Calculated properties

Compound & Space group & Method & Result \\
\hline
K$_3$Ho$_3$ZrSe$_8$ & R$\bar{3}$m, No. 166 & r²SCAN+rVV10 & volume 29.2 Å³ per atom \\
C$_{38}$H$_{34}$N$_6$O$_2$ & P$\bar{1}$, No. 2 & r²SCAN+rVV10 & volume 9.6 Å³ per atom \\
Cu$_5$Sb$_2$ & Ibam, No. 72 & r²SCAN & colour CIELAB (L*) 82; colour CIELAB (a*) -2; colour CIELAB (b*) -3; colour CIELAB (C*) 3 \\
Ba$_3$Bi$_2$ScO$_9$ & P$\bar{3}$m1, No. 164 & r²SCAN & mean Bader basin volume (Ba) 23.2 Å³; mean Bader basin volume (Bi) 12.9 Å³; mean Bader basin volume (Sc) 8.3 Å³; mean Bader basin volume (O) 14.1 Å³ \\
PaCr$_2$B$_6$ & Immm, No. 71 & r²SCAN & interband ε2 (3 eV) 14; interband ε2 (5 eV) 11 \\
ErBCO (Cu₃ErBa₂O₇) & - & r²SCAN & bulk modulus 127 GPa \\
Y$_3$Al$_3$Cr$_2$O$_{12}$ & Ia$\bar{3}$d, No. 230 & r²SCAN+U & mean Bader basin volume (Y) 11.8 Å³; mean Bader basin volume (Al) 3.6 Å³; mean Bader basin volume (Cr) 7.7 Å³; mean Bader basin volume (O) 13.5 Å³ \\
RbSrUCl$_6$ & P$\bar{3}$1c, No. 163 & r²SCAN+U & electron mass (in the ab plane) 17 m_e \\
CuPS$_3$ & P4$_2$/mnm, No. 136 & r²SCAN & mean electron mass 3.60 electron masses \\
SrTcMnP$_2$ & I$\bar{4}$m2, No. 119 & r²SCAN & interband ε2 (3 eV) 8.2; interband ε2 (5 eV) 7.6 \\
CaPtAl4 & Cmcm & r²SCAN & energy of formation -0.67 eV per atom \\
ordered Zr$_2$In$_{0.5}$Al$_{0.5}$ & C2/m, No. 12 & r²SCAN & absorption of a small sphere in water (400 to 700 nm) 13 μm²/μm³; absorption of a small sphere in water (700 to 1350 nm) 5.0 μm²/μm³ \\
ordered Ba$_{2.5}$Sr$_{2.5}$Mg & C2/m, No. 12 & r²SCAN & volume 53.8 Å³ per atom \\
RuRh$_2$Pt & R$\bar{3}$m, No. 166 & r²SCAN & mean Bader charge (Ru) 0.17 e; mean Bader charge (Rh) 0.01 e; mean Bader charge (Pt) -0.19 e \\
LiLa$_2$Ni$_4$Si$_3$ & P$\bar{4}$m2, No. 115 & r²SCAN & mean Bader charge (Li) 0.83 e; mean Bader charge (La) 1.48 e; mean Bader charge (Ni) -0.68 e; mean Bader charge (Si) -0.36 e \\
NiSbBO5 & C2/c & HSE06 & theoretical least direct gap 4.64 eV; theoretical band gap with spin-orbit coupling 4.62 eV \\